## orthorhombic Ti4BN2 [No. 63]
r2SCAN results
interband ε2 averaged over 800–2500 nm: 38